{"formula": "CdTe", "case": "Ge at the Cd position (Ge_{Cd}), net spin 1 μB at charge +1 and 0 μB at charge 0", "xc": "r2SCAN", "remark": "such energies were too low in their lab check", "vertical emission energy if radiative (electron capture at charge +1) [eV]": 0.40, "vertical photoionization energy (electron release from charge 0) [eV]": 0.90, "vertical emission energy if radiative (hole capture at charge 0) [eV]": 0.28, "vertical photoionization energy (hole release from charge +1) [eV]": 0.78}
{"formula": "beta-Ga₂O₃", "case": "Mg–vacancy defect pair (Mg_{Ga}–V_{Ga}), on the Ga site with 4 O neighbours at a mean 1.84 Å and the Ga site with 4 O neighbours at a mean 1.84 Å, net spin 2 μB at charge +2 and 1 μB at charge +1", "xc": "HSE06", "remark": "the same atoms are lower as another defect; such energies were too low in their lab check", "vertical emission energy if radiative (electron capture at charge +2) [eV]": 2.21}
{"formula": "4H-SiC", "sg": "#186", "case": "S–N defect pair (S_{C}–Nᵢ), on the hexagonal site of C, net spin 1 μB at charge 0 and 0 μB at charge -1, in a metastable form at charge 0", "xc": "DD-r²SCAN", "remark": "one charge is never the lowest (negative U); such values missed their lab check", "vertical emission energy if radiative (electron capture at charge 0) [eV]": 1.16, "vertical photoionization energy (electron release from charge -1) [eV]": 2.41, "vertical emission energy if radiative (hole capture at charge -1) [eV]": 1.09, "vertical photoionization energy (hole release from charge 0) [eV]": 2.34}
{"formula": "alpha-Al₂O₃", "sg": "#167", "case": "F–vacancy defect pair (F_{O}–V_{O}), net spin 1 μB at charge +2 and 0 μB at charge +1", "xc": "r2SCAN", "remark": "the pair isn't bound at some charges; such energies were too low in their lab check", "vertical emission energy if radiative (electron capture at charge +2) [eV]": 2.68, "vertical photoionization energy (electron release from charge +1) [eV]": 5.91, "vertical emission energy if radiative (hole capture at charge +1) [eV]": 1.24, "vertical photoionization energy (hole release from charge +2) [eV]": 4.47}
{"formula": "GaAs", "case": "Sn at the As position (Sn_{As}), net spin 1 μB at charge 0 and 0 μB at charge -1", "xc": "DD-r²SCAN", "remark": "such values missed their lab check", "vertical emission energy if radiative (electron capture at charge 0) [eV]": 0.95, "vertical photoionization energy (hole release from charge 0) [eV]": 0.39}
{"formula": "diamond (C)", "case": "B in an interstitial position (Bᵢ), net spin 0 μB at charge +1 and 1 μB at charge 0, in a metastable form at charge +1", "xc": "DD-r²SCAN", "remark": "such values missed their lab check", "vertical emission energy if radiative (electron capture at charge +1) [eV]": 4.28, "vertical photoionization energy (electron release from charge 0) [eV]": 4.53, "vertical emission energy if radiative (hole capture at charge 0) [eV]": 1.05, "vertical photoionization energy (hole release from charge +1) [eV]": 1.30}
{"formula": "beta-Si₃N₄", "case": "O–vacancy defect pair (O_{N}–V_{N}), on the N site with 3 Si neighbours at a mean 1.73 Å and the N site with 3 Si neighbours at a mean 1.74 Å, net spin 0 μB at charge +2 and 1 μB at charge +1, in a metastable form at charge +1", "xc": "HSE06", "remark": "one charge is never the lowest (negative U); the pair isn't bound at some charges; such energies were too low in their lab check", "vertical emission energy if radiative (electron capture at charge +2) [eV]": 1.76, "vertical photoionization energy (electron release from charge +1) [eV]": 3.59, "vertical emission energy if radiative (hole capture at charge +1) [eV]": 2.18, "vertical photoionization energy (hole release from charge +2) [eV]": 4.01}
{"formula": "ZrHfO₄", "sg": "#7", "case": "N at the O position (N_{O}), on the O site with 2 Hf + 2 Zr neighbours at a mean 2.19 Å, net spin 1 μB at charge 0 and 0 μB at charge -1, in a metastable form at charge 0", "xc": "HISS", "remark": "one charge is never the lowest (negative U); the host also self-traps holes; such values missed their lab check", "vertical emission energy if radiative (hole capture at charge -1) [eV]": 0.86, "vertical photoionization energy (hole release from charge 0) [eV]": 3.54}
{"formula": "monoclinic HfO₂", "sg": "#14", "case": "W–H defect pair (W_{Hf}–Hᵢ), net spin 1 μB at charge +2 and 2 μB at charge +1, in a metastable form at charge +1", "xc": "HISS", "remark": "the pair isn't bound at some charges; the host also self-traps holes; such values missed their lab check", "vertical emission energy if radiative (hole capture at charge +1) [eV]": 2.65, "vertical photoionization energy (hole release from charge +2) [eV]": 4.78}
{"formula": "Si", "case": "As–Sb defect pair (As_{Si}–Sb_{Si}), net spin 0 μB at charge +2 and 1 μB at charge +1", "xc": "HSE06", "remark": "the pair isn't bound at some charges; such energies were too low in their lab check", "vertical emission energy if radiative (electron capture at charge +2) [eV]": 0.31, "vertical photoionization energy (electron release from charge +1) [eV]": 0.45, "vertical emission energy if radiative (hole capture at charge +1) [eV]": 0.69, "vertical photoionization energy (hole release from charge +2) [eV]": 0.83}
{"formula": "monoclinic ZrO₂", "case": "native Zr interstitial (Zrᵢ), net spin 0 μB at charge +2 and 1 μB at charge +1", "xc": "HISS", "remark": "a lower electronic state was found; the host also self-traps holes; such values missed their lab check", "vertical emission energy if radiative (hole capture at charge +1) [eV]": 3.90, "vertical photoionization energy (hole release from charge +2) [eV]": 5.45}
{"formula": "GaN", "case": "P–Ga defect pair (P_{N}–Gaᵢ), net spin 1 μB at charge +2 and 0 μB at charge +1", "xc": "HSE06", "remark": "one charge is never the lowest (negative U); such energies were too low in their lab check", "vertical emission energy if radiative (electron capture at charge +2) [eV]": 0.50, "vertical photoionization energy (electron release from charge +1) [eV]": 2.23, "vertical emission energy if radiative (hole capture at charge +1) [eV]": 0.99, "vertical photoionization energy (hole release from charge +2) [eV]": 2.72}
{"formula": "rutile SnO₂", "case": "Sc at the Sn position (Sc_{Sn}), net spin 1 μB at charge 0 and 0 μB at charge -1", "xc": "HISS", "remark": "such values missed their lab check", "vertical emission energy if radiative (electron capture at charge 0) [eV]": 1.36, "vertical photoionization energy (hole release from charge 0) [eV]": 2.69}
{"formula": "AlN", "case": "Zn–vacancy defect pair (Zn_{Al}–V_{Al}), net spin 3 μB at charge +1 and 2 μB at charge 0", "xc": "DD-r²SCAN", "remark": "the same atoms are lower as another defect; the spin is unsure; may be a broken-symmetry spin state; such values missed their lab check", "vertical emission energy if radiative (electron capture at charge +1) [eV]": 4.73, "vertical photoionization energy (electron release from charge 0) [eV]": 6.34, "vertical emission energy if radiative (hole capture at charge 0) [eV]": 0.31, "vertical photoionization energy (hole release from charge +1) [eV]": 1.92}
{"formula": "anatase TiO₂", "case": "Ti vacancy (V_{Ti}), net spin 1 μB at charge -1 and 0 μB at charge -2, in a metastable form at charge -1", "xc": "DD-r²SCAN", "remark": "one charge is never the lowest (negative U); such values missed their lab check", "vertical emission energy if radiative (electron capture at charge -1) [eV]": 0.09, "vertical photoionization energy (electron release from charge -2) [eV]": 3.66}
{"formula": "bixbyite In₂O₃", "sg": "#206", "case": "indium–oxygen divacancy (V_{In}–V_{O}), on the In site with 6 O neighbours at a mean 2.19 Å, net spin 2 μB at charge +3 and 1 μB at charge +2", "xc": "HISS", "remark": "the same atoms are lower as another defect; such values missed their lab check", "vertical emission energy if radiative (electron capture at charge +3) [eV]": 1.43}